monoclinic C5H5NO3SZn in P21/c; r2SCAN+rVV10; average N Bader charge: -1.36 e; average H Bader charge: 0.11 e; average Zn Bader charge: 1.35 e; average C Bader charge: 0.18 e; average O Bader charge: -1.36 e; average S Bader charge: 2.62 e
Ho5YN6 in C2/m; r2SCAN meta-GGA; Ho 5d orbital occupancy per atom: 1.4; centroid of the occupied Ho 5d PDOS (E_VBM = 0): -2.09 eV; Y 4d orbital occupancy per atom: 1.4; centroid of the occupied Y 4d PDOS (E_VBM = 0): -2.06 eV; N 2p orbital occupancy per atom: 4.2; centroid of the occupied N 2p PDOS (E_VBM = 0): -1.88 eV
rhombohedral Ca3Au4Bi in R-3m; r2SCAN meta-GGA; average volume per atom: 23.5 Å³/atom
NbPt12In3 in P4/mmm; r2SCAN meta-GGA; ħω_p (intraband, unscreened): 2.88 eV; minimum principal-axis bare plasma energy ħω_p,min: 2.67 eV; energy of the lowest plasmon mode: 23.21 eV; solar absorptance at zero transmittance: 38 %; visible light transmission (VLT) through a 10 nm film: 12 %; bandwidth of hyperbolic dispersion: 0.00 eV
triclinic C12H12CuN10O6 in P-1; HSE06 hybrid DFT; calculated E_g (direct): 3.91 eV
tetragonal LaRuAsF in P4/nmm; r2SCAN meta-GGA; ħω_p (intraband, unscreened): 2.37 eV; minimum principal-axis bare plasma energy ħω_p,min: 1.20 eV; energy of the lowest plasmon mode: 13.10 eV; solar absorptance at zero transmittance: 59 %; visible light transmission (VLT) through a 10 nm film: 27 %; bandwidth of hyperbolic dispersion: 0.13 eV
monoclinic RhPtZn in Pm; r2SCAN meta-GGA; plasma frequency: 5.68 eV; RMS Fermi velocity: 5.13 ×10⁵ m/s; ρ·λ: 8.29 ×10⁻¹⁶ Ω m²; minimum unscreened plasma frequency: 4.73 eV; max. plasma freq.: 6.62 eV; ρλ product along the best axis: 6.03 ×10⁻¹⁶ Ω m²
tetragonal WFeCo2 in P4/mmm; r2SCAN meta-GGA; magnetic moment per atom: 0.49 μB per atom
monoclinic HgB12H12 in C2/c; r2SCAN shifted to the HSE06 gap; n (λ = 589 nm, E at 3° to c): 1.83; refractive index nearly perpendicular to (100) at a wavelength of 589 nm: 2.00; n_b(589 nm): 2.14
tetragonal NiRhPt2 in P4/mmm; r2SCAN meta-GGA; Fermi-level density of states g(E_F) in the presence of SOC: 1.22 per eV per atom; cohesion energy calculated with SO coupling: 5.09 eV per atom
hexagonal Au2NbVS4 in P-6m2; r2SCAN meta-GGA (remark: With all its spins parallel, the crystal lies 56 meV per spin above this order in r2SCAN, which is far less than in the model. So its spins don't follow the model, and none of these values can be relied on); average spin moment m_s per V site including the moments it induces: 0.87 μB
Ac3O4I in P4/mmm; r2SCAN meta-GGA; hull distance: 0.0 meV/atom; E_coh: 6.31 eV per atom; mass density: 7.79 g/cm³; formation energy with SOC: -3.404 eV per atom